DFT results

## (010)-oriented ZnMg<sub>2</sub>O<sub>3</sub> surface (Cmmm), film thickness 19.1 Å
WC results
electron affinity χ: 2.62 eV